Calculated properties

- H2Se on Si(111) whose top Si atoms each carry one H, coverage 0.87 per nm², intact: r²SCAN+rVV10 surface deformation energy 0.00 eV, distortion energy of the adsorbate, E_dist,ads 0.00 eV, interaction energy (E_int) of the distorted fragments, adsorbate and surface -0.12 eV, ΔE_c,nl on adsorption (nonlocal dispersion term) -0.09 eV, change in zero-point vibrational energy on adsorption 0.02 eV, maximum harmonic frequency of the adsorbate 2430 cm-1
- pristine RuAl(110), Si atom (bonded to 2 F, and to 2 Ru of the surface) of intact adsorbed SiF2, coverage 1.00 per nm²: RPBE ΔSCF on r²SCAN+rVV10 geometries (remark: its lab check passed, but had no case like this) silicon 2p3/2 electron binding energy below the Fermi level after calibration against a single experimental peak 100.32 eV
- β-Si3N4(0001) with 6.0 NH2/nm² and 6.0 NH/nm², band of the antisymmetric N-H stretch of weakly hydrogen-bonded NH2 bonded to Si (4 modes per cell) at the reacting site after the step N-H* + MoF6 → N-MoF5* + HF, 1.5 nm² cell: r²SCAN+rVV10 (remark: not checked against measurements; the product may have lower forms) infrared intensity I_⊥ (per cell, field perpendicular to the surface plane) 14 km/mol
- gaseous V(vinyl)Cl3, name: trichloro(vinyl)vanadium: binary-encounter-Bethe (BEB) theory on Hartree-Fock orbitals with an ωB97M-V threshold (remark: not checked against measurements; its ionization threshold is unsure; Hartree-Fock's electronic state may differ from DFT's) maximum total ionisation cross section by electron impact 16.2 Å², incident electron energy at maximum ionization cross section 75 eV
- ZnO:Na,Ga (25 and 25 cat%, respectively), layered hexagonal structure with the layers fixed flat, stress-free, one quasi-random Zn24Na12Ga12O48 cell: HSE06 on r²SCAN+rVV10 geometries (remark: not checked against measurements) relative energy with respect to the wurtzite phase 71.8 meV per formula unit
- the reaction CH2NH* → CH2* + NH* on Al-terminated Al3Ta(110): optB88-vdW//rev-vdW-DF2 (remark: the same calculation in rev-vdW-DF2 missed its lab check) E_a from the adsorbed reactant 0.85 eV, E_TS − E(gas-phase reactant) -0.73 eV
- gaseous MoF3(NH2)⁻, quartet, anion of: amidotrifluoromolybdenum: ωB97X-D3(BJ) minimum center–ligand bond length r(Mo–F) 1.937 Å, max. central atom-ligand distance d(Mo-F) 2.015 Å, r(Mo-N) 1.957 Å, narrowest F–Mo–F angle 92 °, maximum F-Mo-F angle 168 °, smallest angle between Mo–F and Mo–N bonds at the same Mo atom 91 °
- wurtzite Ga0.75Sc0.25N with 8.33% La on the cation sublattice, stress-free, one quasi-random Ga32Sc12La4N48 cell: r²SCAN+rVV10 volume per cation 25.33 Å³, ratio of lattice constants c/a 1.571, average internal parameter u 0.3877